Computed values

DFT (PBEsol) gives the neutral zinc vacancy (V_Zn) (next to 4 S) in rhombohedral ordered ZnS0.5Se0.5 in R3m (32-atom supercell) (remark: doubtful: the moment doesn't fit the electron count, so bands are partly filled on this k-mesh) a net spin moment of the cell of 0.874 μB and a largest spin moment on one atom of 0.090 μB.
DFT (PBE) gives a neutral nitrogen interstitial (N_i) in monoclinic KH2N in P2_1/m (32-atom supercell) a net spin moment of the cell of 1 μB and a largest spin moment on one atom of 0.299 μB.